(11-20) 180° domain wall in wurtzite Zn0.917Be0.083O, the armchair inversion boundary, one random arrangement of 240 sites; r²SCAN+rVV10; mean bond length of Zn (inside a domain): 1.965 Å; mean bond length of Be (inside a domain): 1.694 Å; mean bond length of Zn (at the wall): 1.964 Å; mean bond length of Be (at the wall): 1.690 Å
(11-20) 180° domain wall in wurtzite Zn0.917Cd0.083O, the armchair inversion boundary, one random arrangement of 240 sites; r²SCAN+rVV10; mean bond length of Zn (inside a domain): 1.970 Å; mean bond length of Cd (inside a domain): 2.165 Å; mean bond length of Zn (at the wall): 1.968 Å; mean bond length of Cd (at the wall): 2.167 Å
(21-30) 180° domain wall in wurtzite ZnO, an IDB* with a kink every 2½ cells, whose step moves those kinks, at +1% biaxial strain across the polar axis; r²SCAN+rVV10; mean bond length of Zn (inside a domain): 1.974 Å; mean bond length of Zn (at the wall): 1.973 Å; mean bond length of Zn (at the moving wall's transition state): 1.981 Å